r²SCAN+rVV10 run on BaCu2AlSe4 (I222) finished: abs. cross section per particle volume (small sphere in water, 400–700 nm) = 3.2 μm²/μm³, abs. cross section per particle volume (small sphere in water, 700–1350 nm) = 8.8 μm²/μm³
DFT-r2SCAN run on ZrPd5Zn (P4/mmm, tetragonal) finished: abs. cross section per particle volume (small sphere in water, 400–700 nm) = 8.1 μm²/μm³, abs. cross section per particle volume (small sphere in water, 700–1350 nm) = 5.5 μm²/μm³
DFT-r2SCAN run on In5Te (Cmmm, orthorhombic) finished: abs. cross section per particle volume (small sphere in water, 400–700 nm) = 8.6 μm²/μm³, abs. cross section per particle volume (small sphere in water, 700–1350 nm) = 2.1 μm²/μm³
DFT-r2SCAN run on Y2MgIr3Si4 (P-4m2, tetragonal) finished: abs. cross section per particle volume (small sphere in water, 400–700 nm) = 23 μm²/μm³, abs. cross section per particle volume (small sphere in water, 700–1350 nm) = 5.8 μm²/μm³
DFT-r2SCAN run on YHfIn6 (P4/mmm, tetragonal) finished: abs. cross section per particle volume (small sphere in water, 400–700 nm) = 13 μm²/μm³, abs. cross section per particle volume (small sphere in water, 700–1350 nm) = 4.3 μm²/μm³
DFT-r2SCAN run on Sr3Pt7B2 (R-3m, rhombohedral) finished: abs. cross section per particle volume (small sphere in water, 400–700 nm) = 21 μm²/μm³, abs. cross section per particle volume (small sphere in water, 700–1350 nm) = 3.9 μm²/μm³
DFT-r2SCAN run on Ba3Pt2Sn3 (Cmcm, orthorhombic) finished: abs. cross section per particle volume (small sphere in water, 400–700 nm) = 20 μm²/μm³, abs. cross section per particle volume (small sphere in water, 700–1350 nm) = 8.9 μm²/μm³
DFT-r2SCAN run on HfZn2Ga (P4/mmm, tetragonal) finished: abs. cross section per particle volume (small sphere in water, 400–700 nm) = 11 μm²/μm³, abs. cross section per particle volume (small sphere in water, 700–1350 nm) = 7.2 μm²/μm³
DFT-r2SCAN run on Mg5NiZn4 (P4/mmm, tetragonal) finished: abs. cross section per particle volume (small sphere in water, 400–700 nm) = 9.7 μm²/μm³, abs. cross section per particle volume (small sphere in water, 700–1350 nm) = 1.7 μm²/μm³
r²SCAN+rVV10 run on Pt2PTe2 (P63/mmc) finished: abs. cross section per particle volume (small sphere in water, 400–700 nm) = 17 μm²/μm³, abs. cross section per particle volume (small sphere in water, 700–1350 nm) = 5.2 μm²/μm³
DFT-r2SCAN run on AgZn2Ga (Imm2, orthorhombic) finished: abs. cross section per particle volume (small sphere in water, 400–700 nm) = 6.7 μm²/μm³, abs. cross section per particle volume (small sphere in water, 700–1350 nm) = 1.9 μm²/μm³
DFT-r2SCAN run on AgAu7Ga2Sn2 (I4/mmm, tetragonal) finished: abs. cross section per particle volume (small sphere in water, 400–700 nm) = 15 μm²/μm³, abs. cross section per particle volume (small sphere in water, 700–1350 nm) = 2.2 μm²/μm³
DFT-r2SCAN run on Mg4Rh7As6 (Im-3m, cubic) finished: abs. cross section per particle volume (small sphere in water, 400–700 nm) = 14 μm²/μm³, abs. cross section per particle volume (small sphere in water, 700–1350 nm) = 4.7 μm²/μm³
DFT-r2SCAN run on Sr2MgCu4Sn3 (P-4m2, tetragonal) finished: abs. cross section per particle volume (small sphere in water, 400–700 nm) = 23 μm²/μm³, abs. cross section per particle volume (small sphere in water, 700–1350 nm) = 7.0 μm²/μm³
DFT-r2SCAN run on Sr3AlTi2O9 (P-3m1, trigonal) finished: abs. cross section per particle volume (small sphere in water, 400–700 nm) = 0.32 μm²/μm³, abs. cross section per particle volume (small sphere in water, 700–1350 nm) = 2.5 μm²/μm³
DFT-r2SCAN run on Ba3Pd4Cu4 (I-43m) finished: abs. cross section per particle volume (small sphere in water, 400–700 nm) = 19 μm²/μm³, abs. cross section per particle volume (small sphere in water, 700–1350 nm) = 4.0 μm²/μm³
DFT-r2SCAN run on MoMnAl2 (P4mm, tetragonal) finished: abs. cross section per particle volume (small sphere in water, 400–700 nm) = 6.4 μm²/μm³, abs. cross section per particle volume (small sphere in water, 700–1350 nm) = 1.8 μm²/μm³
DFT-r2SCAN run on LaPdGe3 (I4mm) finished: abs. cross section per particle volume (small sphere in water, 400–700 nm) = 12 μm²/μm³, abs. cross section per particle volume (small sphere in water, 700–1350 nm) = 4.0 μm²/μm³
DFT-r2SCAN run on La2Zn3InAl4 (P-4m2, tetragonal) finished: abs. cross section per particle volume (small sphere in water, 400–700 nm) = 11 μm²/μm³, abs. cross section per particle volume (small sphere in water, 700–1350 nm) = 4.1 μm²/μm³
DFT-r2SCAN run on SrPtZn2Sn (Imm2, orthorhombic) finished: abs. cross section per particle volume (small sphere in water, 400–700 nm) = 24 μm²/μm³, abs. cross section per particle volume (small sphere in water, 700–1350 nm) = 4.6 μm²/μm³
DFT-r2SCAN run on (O2)Zn2F5 (Cmmm, orthorhombic) finished: abs. cross section per particle volume (small sphere in water, 400–700 nm) = 10 μm²/μm³, abs. cross section per particle volume (small sphere in water, 700–1350 nm) = 7.6 μm²/μm³
r²SCAN+rVV10 run on Ba6GaBr5 (C2/m) finished: abs. cross section per particle volume (small sphere in water, 400–700 nm) = 31 μm²/μm³, abs. cross section per particle volume (small sphere in water, 700–1350 nm) = 19 μm²/μm³
DFT-r2SCAN run on LaAcSn6 (P4/mmm, tetragonal) finished: abs. cross section per particle volume (small sphere in water, 400–700 nm) = 13 μm²/μm³, abs. cross section per particle volume (small sphere in water, 700–1350 nm) = 2.8 μm²/μm³
DFT-r2SCAN run on Mg5In (Cmmm) finished: abs. cross section per particle volume (small sphere in water, 400–700 nm) = 5.9 μm²/μm³, abs. cross section per particle volume (small sphere in water, 700–1350 nm) = 1.4 μm²/μm³